{"formula": "SnSiO4", "sg": "C2221", "case": "(110) surface, 15.8 Å film", "xc": "revPBE+D3(BJ)", "ionization potential [eV]": 8.39}
{"formula": "rock-salt scandium nitride (0 0 1) surface", "sg": "Fm-3m", "case": "9.0 Å slab", "xc": "DFT-HSE06", "ionization potential [eV]": 4.08}